{"formula": "(001) La2AsSe surface", "sg": "I41/amd", "case": "6.1 Å thin film", "xc": "r²SCAN+SOC", "density of states N(E) averaged over approximately EF ± 0.2 eV [states/eV per atom]": 0.495}
{"formula": "SrPdSe2", "sg": "Cmcm", "xc": "evGW0@r²SCAN", "calculated E_gap [eV]": 0.9}
{"formula": "(101) EuFe2Si2 surface", "sg": "I4/mmm", "case": "3.6 Å thin film", "xc": "HSE06", "density of states N(E) averaged over approximately EF ± 0.2 eV [states/eV per atom]": 0.357, "spin polarization around the Fermi energy [%]": 97.34, "largest local spin magnetic moment μ_spin [μ_B]": 6.800}
{"formula": "Ca2Mg2SiGe", "sg": "Imma", "xc": "GW (G0W0@HSE06)", "remark": "doubtful", "calculated E_gap [eV]": 0.6}
{"formula": "211 MAX phase Nb2AlC", "case": "Fe_Nb defect, 1-in-16 replacement", "xc": "PET-OMat-S (machine-learned potential)", "substitution energy [eV]": 1.5}
{"formula": "WReS3Se", "case": "atomically thin sheet", "xc": "BLYP", "density of states N(E) averaged over approximately EF ± 0.4 eV [states/eV per atom]": 0.417}
{"formula": "Mg4PdAl", "sg": "I422", "xc": "PBEsol", "density of states N(E) averaged over approximately EF ± 0.2 eV [states/eV per atom]": 0.323}
{"formula": "Ru2CoNiAl4", "sg": "I4/mmm", "xc": "PBEsol", "mean atomic volume [A^3/atom]": 12}
{"formula": "Pd6Sn2P", "sg": "P31m", "case": "As_Sn defect, 1-in-12 replacement", "xc": "r²SCAN", "density of states N(E) averaged over approximately EF ± 0.4 eV [states/eV per atom]": 0.277}
{"formula": "(100) GaAlSb2 surface", "sg": "Pmn21", "case": "8.7 Å thin film", "xc": "rev-vdW-DF2", "calculated E_gap [eV]": 1.0}
{"formula": "NaGaTe2", "sg": "I-42d", "xc": "PBEsol", "C11 [GPa]": 46.85, "C12 [GPa]": 21.31, "C13 [GPa]": 20.07, "C33 [GPa]": 17.96, "C44 [GPa]": 10.51}
{"formula": "NbRh", "sg": "P4/mmm", "case": "Co_Nb defect, 1-in-16 replacement", "xc": "MACE-MPA-0 (machine-learned potential)", "substitution energy [eV]": 0.3}
{"formula": "(010) Ti4In surface", "sg": "Immm", "case": "3.9 Å thin film", "xc": "PBEsol", "E_vac − EF [eV]": 3.8}
{"formula": "NbTi2Mo2S10", "sg": "Cm", "case": "sheet, 2 layers", "xc": "LDA", "calculated E_gap [eV]": 0.0}
{"formula": "Mo4Pt3Ag", "sg": "Cmm2", "xc": "r²SCAN", "density of states N(E) averaged over approximately EF ± 0.4 eV [states/eV per atom]": 0.634}
{"formula": "NbW2S4Te2", "sg": "P1", "case": "neutral V_Te defect (site 2 of 2), periodic cell with 36 atoms", "xc": "OFR2", "density of states N(E) averaged over approximately EF ± 0.4 eV [states/eV per atom]": 0.391}
{"formula": "RuPdGa2", "sg": "P4/mmm", "xc": "PET-MAD-S 1.6 (machine-learned potential)", "C44 [GPa]": 71.76, "polycrystalline Poisson's ratio ν (Hill average)": 0.312, "longitudinal wave velocity of the polycrystalline aggregate [km s⁻¹]": 5.164, "polycrystalline transverse sound velocity [km s⁻¹]": 2.700, "Debye temperature from elastic constants [K]": 374.8}
{"formula": "Cu2Sb-type MnAlGe", "sg": "P4/nmm", "case": "Fe substituting for Ge, 1 in 8", "xc": "HSE06", "remark": "doubtful: it includes the strain energy of another functional's geometry", "substitution energy [eV]": 1.2}
{"formula": "Ruddlesden-Popper Sr2TiO4", "sg": "I4/mmm", "case": "Lu substituting for Sr, 1 in 10", "xc": "HSE06", "remark": "doubtful", "total magnetization of the cell [μ_B]": 0.500, "largest local spin magnetic moment μ_spin [μ_B]": 0.104}
{"formula": "Na2InGaSe4", "sg": "I-4", "xc": "PBEsol", "C13 [GPa]": 24.97, "C33 [GPa]": 22.07, "C44 [GPa]": 14.17, "polycrystalline Poisson's ratio ν (Hill average)": 0.365, "longitudinal wave velocity of the polycrystalline aggregate [km s⁻¹]": 3.008, "polycrystalline transverse sound velocity [km s⁻¹]": 1.386}
{"formula": "(10-10) BaHfS3 surface", "sg": "R-3c", "case": "8.1 Å thin film", "xc": "PBEsol", "EA [eV]": 4.3}
{"formula": "(100) UCu2Si2 surface", "sg": "I4/mmm", "case": "3.9 Å thin film", "xc": "PBEsol+SOC", "remark": "doubtful: differences from other cells or methods may come from unequal k-meshes, smearings or other settings", "magnetization M [μB per atom]": 0.5}
{"formula": "La2CuAl6Si4", "sg": "R-3m", "xc": "r²SCAN", "a-axis lattice constant [Å]": 4.167, "lattice parameter c [Å]": 52.70}
{"formula": "LaRhPdSbAs", "sg": "P4/nmm", "xc": "r²SCAN+SOC", "density of states N(E) averaged over approximately EF ± 0.4 eV [states/eV per atom]": 0.411}
{"formula": "(110) NbMnCoGa surface", "sg": "F-43m", "case": "10.4 Å thin film", "xc": "r²SCAN", "remark": "doubtful", "E_vac − EF [eV]": 4.5}
{"formula": "SnB2TiO6", "sg": "R-3", "case": "vanadium at the Ti position, 1-in-4 replacement", "xc": "HSE06", "remark": "doubtful", "calculated largest spacing between adjacent energy levels near the Fermi level [eV]": 1.900}
{"formula": "(10-10) DyAgSn surface", "sg": "P63mc", "case": "4.1 Å thin film", "xc": "LDA+U+SOC", "largest local spin magnetic moment μ_spin [μ_B]": 4.968, "largest orbital moment magnitude on any atom [μ_B]": 3.261}
{"formula": "(001) NbNi2 surface", "sg": "Cmcm", "case": "11.0 Å thin film", "xc": "vdW-DF3-opt1", "density of states N(E) averaged over approximately EF ± 0.2 eV [states/eV per atom]": 0.652}
{"formula": "GdB4", "sg": "P4/mbm", "case": "Zr substituting for Gd, 1 in 8", "xc": "r²SCAN", "density of states N(E) averaged over approximately EF ± 0.4 eV [states/eV per atom]": 0.125, "spin polarization around the Fermi energy [%]": -14.34, "total magnetization of the cell [μ_B]": 48.86, "largest local spin magnetic moment μ_spin [μ_B]": 7.002}
{"formula": "(100) TlHF2 surface", "sg": "I4/mcm", "case": "11.7 Å thin film", "xc": "LDA", "EA [eV]": 3.8}
{"formula": "LiAlSe2", "sg": "I-42d", "xc": "G0W0+BSE", "BSE refractive index at 589 nm": 2.360}
{"formula": "Nb2RhAu2", "sg": "Immm", "case": "(110) surface, 9.3 Å film", "xc": "HISS+SOC", "density of states N(E) averaged over approximately EF ± 0.2 eV [states/eV per atom]": 0.562}